First-principles data

Q: What does r2SCAN+rVV10 give for polar orthorhombic ZrO$_2$ (space group Pca2_1) with 3.12% of the cations replaced by Gd and 1.56% of the anions replaced by F (fully relaxed (zero stress), one Zr$_{31}$GdO$_{63}$F SQS realization, single ferroelectric domain, Voigt axes 1 ∥ long lattice vector and 3 ∥ P counted from fluorite) (remark: not checked against measurements)?
A: The piezoelectric charge constant d33 is -2.7 pm/V, the piezoelectric charge constant d31 is -2.4 pm/V, the piezoelectric charge constant d32 is -3.1 pm/V, the piezoelectric charge constant d15 is -2.9 pm/V, the piezoelectric charge constant d24 is 8.4 pm/V and the d33,f piezo coefficient of a clamped thin film (c-axis direction) is -4.48 pm/V.

Q: What does r²SCAN give for an O atom (bonded to 2 In, 1 Ga and 1 Zn; 3.25 Å from the defect) at an O vacancy (charge 0; the missing O was bonded to 1 In, 2 Ga and 1 Zn; nearest metals In at 1.2 Å, Ga at 1.7 Å, Ga at 2.3 Å, Zn at 2.6 Å and In at 3.6 Å) in amorphous InGaZnO4 (cooled at 270 K/ps) (remark: not checked against measurements; a learned potential made the glass; with the core hole its sign may differ)?
A: The initial-state chemical shift of the O 1s binding energy from its mean in the defect-free film is 0.70 eV and the change in the atom's initial-state O 1s binding energy on introducing the defect is -0.02 eV.

Q: What does rev-vdW-DF2//r2SCAN+rVV10 give for dichlorobis(cyclopentadienyl)hafnium adsorbed on a full inhibitor layer of (dimethylamino)trimethylsilane (bound by SiMe3(NMe2) + H* → SiC3H9* + C2H7N; 2.5 per nm²) on a-HfO$_2$ slab with 6.7 surface OH per nm² (1.19 nm² periodic slab model) (remark: not checked against measurements; one patch of a glass that a learned potential made)?
A: The adsorption energy of the intact molecule, negative when bound is -0.66 eV.

Task: estimate the ωB97M-V//ωB97X-D3(BJ) result for gaseous Ni(EtCp)F (name: (ethylcyclopentadienyl)fluoronickel).
Answer: spin multiplicity of the ground state 3

Q: What does ωB97X-D3(BJ) give for the product complex of the gas-phase ligand exchange Nb((CH3)3CN)(N(CH3)2)3 + AlH3 → NbH((CH3)3CN)(N(CH3)2)2 + AlH2(N(CH3)2) (singlet spin state)?
A: The r_Nb–N (bond cleaved in the reaction) is 2.27 Å, the Mayer bond order of the Nb–N bond broken in the reaction is 0.47, the r_Al–H (bond cleaved in the reaction) is 4.16 Å, the Mayer bond order of the Al–H bond broken in the reaction is 0.00, the Nb-H internuclear distance for the bond formed in going from reactants to products is 1.81 Å and the Nb–H Mayer BO (bond made in the reaction) is 0.92.

Task: estimate the r2SCAN with HSE06 band edges result for a Si interstitial defect in bixbyite Dy$_2$O$_3$ (atoms exchanged with reservoirs of the pure elements) (remark: a lower state may be missing; an unsure finite-size correction; the guest's 4f shell is frozen; not checked against measurements).
Answer: formation energy ΔE$_f$ with the Fermi level at the center of the bandgap 0.42 eV and stable charge state q at midgap E$_F$ 4 e

Task: estimate the LAK on r2SCAN geometries result for an In atom (bonded to 6 O; 3.91 Å from the defect) at an O vacancy holding two H (charge +2; as one H on metal and a hydroxyl; the missing O was bonded to 3 In and 1 Ga; nearest metals Ga at 1.8 Å, In at 2.3 Å, In at 2.5 Å, In at 2.5 Å and Ga at 3.6 Å) in a-InGaZnO (In:Ga:Zn = 2:1:2) (remark: such values missed their lab check, which had only other elements; a learned potential made the glass).
Answer: C_Q (e²qQ/h) of ¹¹⁵In -128 MHz

Q: What does PBE0-D3(BJ)//ωB97X-D3(BJ) give for the electron-induced heterolytic cleavage WCl(NH$_2$) → W(NH$_2$)⁺ + Cl⁻ in the gas phase (remark: not checked against measurements; a ground state's spin is unsure)?
A: The 0 K thermochemical threshold energy is 7.92 eV.

Q: What does LDA give for an anti-aligned PtSe$_2$ bilayer with a lateral offset midway between those of AbC AcB and AbC BaC stacking (stacking listed bottom to top, anions in uppercase, under an out-of-plane electric field D/ε0, positive pointing up, fixed atomic positions) (remark: not checked against measurements)?
A: The stacking energy ΔE$_{stack}$ relative to the AbC AcB registry (applied out-of-plane field -2 V/nm) is 35.25 meV per unit cell, the stacking energy ΔE$_{stack}$ relative to the AbC AcB registry (applied out-of-plane field -1 V/nm) is 36.07 meV per unit cell, the stacking energy ΔE$_{stack}$ relative to the AbC AcB registry (applied out-of-plane field -0.4 V/nm) is 36.52 meV per unit cell, the stacking energy ΔE$_{stack}$ relative to the AbC AcB registry (applied out-of-plane field 0 V/nm) is 36.81 meV per unit cell, the stacking energy ΔE$_{stack}$ relative to the AbC AcB registry (applied out-of-plane field 0.4 V/nm) is 37.09 meV per unit cell and the stacking energy ΔE$_{stack}$ relative to the AbC AcB registry (applied out-of-plane field 1 V/nm) is 37.49 meV per unit cell.

Q: What does LAK give for Heusler Pd$_2$HfAl (space group Fm-3m) (remark: not checked against measurements; the lattice has imaginary phonons at 295 K in one or more functionals)?
A: The product of bulk resistivity and electron mean free path, ρ₀λ, for constant mean free path is 11.9 ×10⁻¹⁶ Ω m².

Q: What does r²SCAN give for an In atom (bonded to 6 O; 2.99 Å from the defect) at an O vacancy holding two H (charge 0; as two H on metals; the missing O was bonded to 3 In; nearest metals In at 1.7 Å, In at 2.3 Å, In at 2.3 Å, In at 3.1 Å and In at 3.6 Å) in amorphous In-Ga-Zn oxide (In:Ga:Zn = 10:1:1) (remark: such values missed their lab check, which had only other elements; a learned potential made the glass)?
A: The C_Q (e²qQ/h) of ¹¹⁵In is 187 MHz and the quadrupolar asymmetry parameter η$_Q$ is 0.59.

Q: What does r2SCAN-D4//PBE0-D3(BJ) give for the gas-phase reaction SiI2(CH3)2 → SiI2CH2 + CH4 (remark: the same calculation in ωB97M-V missed its lab check on main-group barriers)?
A: The activation enthalpy at 298 K (one step) is 364.2 kJ mol⁻¹.